Simulation summary

Q: What does DFT (r2SCAN) give for Ga4Y3Si2 (C2/m, no. 12)?
A: The average interband ε₂ between 800 and 2500 nm is 17.

Task: estimate the r2SCAN with spin–orbit coupling result for C4H9NaO7 (P-1, no. 2).
Answer: valence-band spin splitting 0.00 meV, valence-band linear Rashba/Dresselhaus spin-splitting coefficient 0.00 eV Å, conduction-band spin splitting Δ_c 0.00 meV and spin-splitting coefficient α for conduction electrons 0.00 eV Å

Q: What does DFT (r2SCAN) give for ZnMg5 (P4/mmm, no. 123)?
A: The optical absorption per unit volume of a small spherical particle in water between 400 and 700 nm is 4.5 μm²/μm³ and the optical absorption per unit volume of a small spherical particle in water between 700 and 1350 nm is 1.1 μm²/μm³.

Task: estimate the r2SCAN+rVV10 result for BiLaTe (Pnma, no. 62).
Answer: bulk/shear modulus ratio 1.68, compressional wave velocity 3.52 km/s, transverse acoustic velocity 2.03 km/s, v_m 2.25 km/s, Debye temperature T_D 209 K and minimum lattice contribution to the thermal conductivity 0.41 W m⁻¹ K⁻¹

Q: What does r2SCAN+rVV10 give for La6As2PSe3 (C2/m, no. 12)?
A: The interband part of Im ε(ω) at a photon energy of 0.5 eV is 7.7, the interband part of Im ε(ω) at a photon energy of 0.75 eV is 2.4, the interband part of Im ε(ω) at a photon energy of 1 eV is 0.95, the interband part of Im ε(ω) at a photon energy of 1.25 eV is 0.47, the interband part of Im ε(ω) at a photon energy of 1.5 eV is 0.34 and the interband part of Im ε(ω) at a photon energy of 2 eV is 0.93.

Task: estimate the r2SCAN+U result for Mo2CrRbO8 (P-3, no. 147).
Answer: m_e* 2.40 m0

Q: What does DFT (r2SCAN) give for Co2VZr2 (Immm, no. 71)?
A: The hyperbolic bandwidth is 0.00 eV and the average interband ε₂ between 800 and 2500 nm is 52.

Q: What does DFT (r2SCAN) give for Rh2FeGa (P4/mmm)?
A: The ΔE_f is -0.5 eV per atom.

Task: estimate the DFT (r2SCAN) result for PuBiPbO6 (P-31c, no. 163).
Answer: density-of-states mass of conduction electrons 16 m0, effective density of states in the conduction band at 300 K 1.6e+21 per cm³, ΔE to next CB (same spin) 0.00 eV, effective mass of a hole (m*_h) 2.8 m0, valence-band density-of-states effective mass 4.4 m0 and effective density of states in the valence band at 300 K 2.3e+20 per cm³

Q: What does DFT (r2SCAN) give for Ru2V2SbAs (Pm, no. 6)?
A: The m_e* is 0.57 m0.

Task: estimate the DFT (r2SCAN) result for Y2MgRu2 (Immm).
Answer: D(E_F) 0.69 per eV per atom

Q: What does DFT (r2SCAN) give for Cu2SrBS4 (I-42m, no. 121)?
A: The CIELAB lightness is 43, the a* coordinate in CIELAB color space is 4, the CIE 1976 b* coordinate is -10 and the C* (CIELAB color) is 11.